* OH- and NH-covered beta-phase Si<sub>3</sub>N<sub>4</sub>(0001) (6.0 and 6.0 per nm², respectively), C atom (bonded to H, O and 2 C) of intact adsorbed AlMe2(OiPr), adsorbate coverage of 0.67 per nm²: r2SCAN+rVV10 (remark: the surface is metastable, as it has a lower form) bond length d(C-H) 1.10 angstrom, bond length d(C-O) 1.45 angstrom, bond distance R(C–C) 1.52 angstrom, height z (z = 0 at the top heavy atom of the adsorbate-free surface) 2.6 angstrom
* hexagonal BN, Al-for-B substitution complexed with a missing N atom, at the measured lattice, charge 0, spin 1/2, about C2 symmetry, nucleus: N with 3 B at 1.44 to 1.45 Å, 3.78 Å from the atom with the most spin, mean of 2 alike: PBEsol on HSE06 geometries ¹⁴N Fermi contact hyperfine constant 0.91 MHz, ¹⁴N anisotropic hyperfine constant b (A∥ = a + 2b) 0.18 MHz, quadrupolar coupling constant C<sub>Q</sub> for nitrogen-14 0.02 MHz, atomic spin population (Voronoi partitioning) 0.002 electrons
* H<sub>2</sub>PO<sub>4</sub>⁻ attack on a Si(CH<sub>3</sub>)(NH<sub>2</sub>)<sub>2</sub>-NHSiH<sub>3</sub> cluster representing SiCN with Si–N bond rupture in aqueous medium, 3 additional explicit H₂O, etchant at 1 mol L⁻¹, associative reaction path: ωB97M-V/SMD//B3LYP-D4 (remark: this method missed its lab check; probably overstates the barrier, as another protonated group would leave first; ωB97M-V's Si-N barriers are far below those from measured etch rates) gas-phase electronic energy component of the Gibbs free energy of activation at 25 °C 59.5 kJ/mol, continuum solvation contribution to ΔG‡ at 25 °C -18.1 kJ/mol, zero-point energy contribution to the Gibbs free energy of activation at 25 °C -3.9 kJ/mol, thermal enthalpy contribution to the Gibbs free energy of activation at 25 °C -2.1 kJ/mol, -TΔS term in the Gibbs free energy barrier at 25 °C 3.4 kJ/mol
* Si on C's site near the interface of SiO2 on 4H-SiC(1-100), 0.2 Å into the amorphous SiO2 from interface 2, at a site bonded to 1 O + 3 Si, Fermi level at the VBM of 4H-SiC, against Si and graphite: HISS (remark: one site in one model; its depth differs with its charge; not checked against measurements) ΔH<sub>f</sub> (q = +1) -0.64 eV
* atomic nitrogen adsorbate on unpassivated TaC(100), 0.78 adsorbates per nm²: vdW-DF2 (remark: the same calculation in r2SCAN+rVV10 missed its lab check) adsorption energy E<sub>ads</sub> (negative = exothermic) -5.24 eV, energy of adsorption from half an isolated N<sub>2</sub> molecule -0.12 eV
* zincblende ZnS, Al-for-Zn substitution, using elemental reference phases for the atomic chemical potentials: DFT-HSE06 (remark: not checked against measurements) formation energy (E<sub>F</sub> = E<sub>g</sub>/2) -0.57 eV, most stable charge state with the Fermi level at midgap 1 e, E<sub>f</sub>(q = +1, E<sub>F</sub> = E<sub>VBM</sub>) -2.25 eV
* Hf1 O4 Zr1 [Pc], Co-for-Hf substitution, polar orthorhombic phase, Hf and Zr in alternate (001) planes, charge +1, spin 1, about C1 symmetry, nucleus: Co with 6 O at 1.85 to 1.95 Å, part of the defect and with the most spin: DFT-HSE06 (remark: transition-metal guests' couplings missed their lab check; a lower, rearranged state exists; the ground state is unsure; the orbital term is left out, and may be large) ⁵⁹Co isotropic hyperfine parameter a -77.2 MHz, anisotropic ⁵⁹Co hyperfine parameter b (A∥ = a + 2b) -69.7 MHz
* orthorhombic perovskite PbZrO<sub>3</sub> [Pbam], Fe-for-Zr substitution: DFT-r2SCAN m<sub>loc</sub>(Fe), q = -3, PAW-sphere projection 3.33 μB, m<sub>loc</sub>(Fe), q = -4, PAW-sphere projection 3.48 μB
* theta-Al<sub>2</sub>O<sub>3</sub>, Hf-for-Al substitution complexed with a Si-for-Al substitution, charge state -2, Cs symmetry: DFT-r2SCAN average Si–O bond length over 3 bonds to the defect Si 1.731 angstrom, total magnetic moment (spin contribution) 0 μB
* gaseous OAc, name: the neutral radical of the acetato ligand: binary-encounter-Bethe (BEB) theory on G0W0 levels//ωB97X-D3(BJ) (remark: not checked against measurements) Maxwellian EII rate coefficient at kT_e = 2 eV 5.9e-17 m³/s, Maxwellian EII rate coefficient at kT_e = 3 eV 6.9e-16 m³/s, Maxwellian EII rate coefficient at kT_e = 5 eV 6e-15 m³/s, Maxwellian EII rate coefficient at kT_e = 10 eV 4e-14 m³/s
* zinc-blende GaAs [F-43m], Ga on As's site next to Te on As's site, charge 0, spin 1/2, about Cs symmetry, nucleus: As with 4 Ga at 2.46 to 2.47 Å, 3.99 Å from the atom with the most spin: DD-PBE0 on HSE06 geometries ⁷⁵As nuclear quadrupole coupling constant 18.7 MHz, atomic spin population (Voronoi partitioning) 0.062 electrons
* reactant-side complex (gas-phase ligand exchange, SiBr<sub>2</sub>(CH<sub>3</sub>)<sub>2</sub> + Al(CH<sub>3</sub>)<sub>3</sub> → SiBr(CH<sub>3</sub>)<sub>3</sub> + Al(CH<sub>3</sub>)<sub>2</sub>Br), 2S+1 = 1: PW6B95-D3(BJ)//ωB97X-D3(BJ) (remark: not checked against measurements) H − H(separated reactants) at 298 K -33.1 kJ/mol